Simulation summary

HSE06, on the structure from r2SCAN+rVV10, of the electrons alone, at long wavelengths predicts that MgGa2Te4 (space group I-4) has a n (HSE06) of 2.724 and a HSE06 birefringence of 0.067.

HSE06, on the structure from r2SCAN, of the electrons alone, at long wavelengths predicts that Hf2ZrS6 (space group P-31m) has a n (HSE06) of 2.565 and a HSE06 birefringence of 0.791.

HSE06, on the structure from r2SCAN, of the electrons alone predicts that GaF3 (space group R-3c) has a n (HSE06) of 1.470 and a HSE06 birefringence of 0.008. Experimentally, GaF3 (R-3c) has a refractive index of 1.438 (at 589 nm).

HSE06, on the structure from r2SCAN+rVV10, of the electrons alone, at long wavelengths gives NaBP2O7 (space group P2/c) a n (HSE06) of 1.450 and a HSE06 birefringence of 0.041.